gaseous TaF5(py), name: pentafluoro(pyridine)tantalum / G0W0@ωB97X-D3(BJ)//ωB97X-D3(BJ) (remark: not checked against measurements) / binding energy of occupied level 7 (counted from the highest, with levels of like energy grouped) 14.5 eV / binding energy of occupied level 8 (counted from the highest, with levels of like energy grouped) 14.9 eV / binding energy of occupied level 9 (counted from the highest, with levels of like energy grouped) 15.2 eV / binding energy of occupied level 10 (counted from the highest, with levels of like energy grouped) 15.8 eV / binding energy of occupied level 11 (counted from the highest, with levels of like energy grouped) 16.2 eV / binding energy of occupied level 12 (counted from the highest, with levels of like energy grouped) 16.3 eV
monolayer SiSe in the SnS structure, fixed-lattice uniform reversal / r2SCAN (remark: not checked against measurements; the gap closes away from the polar form, so it's sensitive to the k-mesh) / switching barrier 794.72 meV per 4-atom cell
interstitially incorporated Zn in amorphous GeO2, total charge +2, sample mean over the set of cells / r2SCAN (remark: not checked against measurements; a learned potential made the glass) / barrier to migrate 10 Å from its lowest site 1.39 eV
In-Ga-Zn oxide (amorphous, 2:1:2 metal atomic ratio), O atom (bonded to 1 In, 1 Ga and 2 Zn; 2.91 Å from the defect) at interstitial H (charge -1; as a hydroxyl; nearest metals Ga at 2.3 Å, Ga at 2.5 Å, Ga at 2.6 Å, Zn at 2.6 Å and In at 2.6 Å) / LAK on r2SCAN geometries (remark: such values missed their lab check; a learned potential made the glass; metals trap two of the electrons, and in HSE06 such forms are almost never as stable as charge +1; includes a lasting rearrangement of the glass; the sign means little, as η is near 1) / quadrupole coupling C_Q of ¹⁷O 3.70 MHz
gallium phosphide, vacancy-Cd pair (Va_P–Cd_Ga), charge 0, atom: P with 3 Ga at 2.33 to 2.36 Å and 1 Cd at 2.65 Å, 2.6 Å from the defect / r2SCAN / Bader charge of P (ground state) -0.79 e / change in the Bader charge of P (from the perfect crystal) 0.01 e
zinc oxide, N-In pair (N_O–In_Zn), charge +1, spin 1/2, about C1 symmetry, nucleus: O with 4 Zn at 1.97 to 1.99 Å, 3.14 Å from the atom with the most spin / DD-PBE0 on HSE06 geometries / isotropic ¹⁷O hyperfine coupling a -7.89 MHz / axial ¹⁷O hyperfine coupling b (A∥ = a + 2b) -6.07 MHz / quadrupole coupling eQVzz/h of ¹⁷O 0.34 MHz / net spin on the atom (in its Voronoi cell) 0.034 electrons
TiN(111), with a full layer of O in the places of the next N, and H on one O in three, C atom (in a molecule with no bond to the surface; bonded to 3 H and O) of intact adsorbed MeOH, coverage 1.08 per nm² / PBEsol ΔSCF on r2SCAN+rVV10 geometries (remark: its lab check passed, but had no case like this; an idealized termination; the hole is probably overscreened in this small cell; a charge-transfer final state, so the main line may lie higher) / core-level C 1s binding energy (from the Fermi level, calibrated to one measured line) 287.28 eV
gaseous TeH(SMe), name: hydrido(methanethiolato)tellurium / binary-encounter-Bethe (BEB) theory on Hartree-Fock orbitals with an ωB97M-V threshold (remark: this method missed its lab check) / peak total electron-impact ionization cross section 12.3 Å²
bare Ir(111), ordered monolayer of the sulfonic acid C6H6O3S (R-SO3H → RSO3* + ½ H2, R = phenyl) / r2SCAN+rVV10 on rev-vdW-DF2 geometries (remark: not checked against measurements; a thicker slab probably binds a little more strongly; a small difference, which magnifies errors) / reaction energy per added molecule (on going from 3.93 to 4.49 per nm², negative if favourable) -1.8 eV / reaction energy per added molecule (on going from 4.49 to 5.24 per nm², negative if favourable) -2.0 eV
the gas-phase reaction Ru(cyclo[CHCHCHCHN])(EtCp) + SiF(OSiH3)3 → Ru(cyclo[CHCHCHCHN])F + Si(OSiH3)3(cyclo[C(CH2CH3)CHCHCHCH]), second reactant: a molecular model of a fluoride; surface modeled: silica / ωB97X-D3(BJ) / activation entropy at 298 K and 1 bar (from separated reactants, singlet path) -235.0 J/(mol K) / zero-point contribution to the activation enthalpy (from separated reactants, singlet path) 2.1 kJ/mol
non-crystalline In-Ga oxide of metal composition In:Ga = 1:2, O atom (of a hydroxyl; neighbours Ga at 2.00 Å (which has 5 O), Ga at 2.14 Å (6 O), In at 2.32 Å (5 O); H at 0.987 Å; 0.99 Å from the defect) at interstitial H (charge -1; as a hydroxyl; nearest metals Ga at 2.5 Å, Ga at 2.5 Å, Ga at 2.5 Å, Ga at 2.6 Å and In at 2.8 Å) / r2SCAN (remark: not checked against measurements; a learned potential made the glass; metals trap two of the electrons, and in HSE06 such forms are almost never as stable as charge +1; includes a lasting rearrangement of the glass; without the cell's charged background, about 0.2 eV higher per unit of positive charge; with the core hole its sign may differ) / initial-state O 1s binding-energy shift (relative to its element's mean in the defect-free film) 0.18 eV / initial-state O 1s binding-energy shift (relative to the same atom without the defect) 0.13 eV
tetragonal zirconium trialuminide (I4/mmm), freestanding nanowire (growth direction [100], diameter 0.81 nm), D0₂₃ structure, 12 atoms per repeat unit, composition Al9Zr3, 300 K, current along the wire axis / RPBE on rescaled r2SCAN geometries (remark: not checked against measurements; functionals differ widely on its moments; its moments gain little, and may vanish with more k-points) / ballistic conductance 4.65 G₀ / ballistic conductance per cross-sectional area 0.683 ×10¹⁵ S/m² / ratio to the bulk's ballistic conductance per area 1.60 / ratio to the bulk's conductivity (at the same constant relaxation time) 0.728 / share of the ballistic conductance in the majority spin channel 50 %